First-principles data

Ge6TaV2 in C222, no. 21 / PBEsol / N(E) within ~0.2 eV of EF 0.534 states/eV per atom / arithmetic mean of the Voigt and Reuss shear moduli 113.0 GPa / Hill Young's modulus EH 272.7 GPa / Poisson's ratio (Voigt–Reuss–Hill average) 0.206 / aggregate compressional wave velocity VP 5.841 km s⁻¹ / transverse sound velocity vt of the polycrystalline aggregate 3.553 km s⁻¹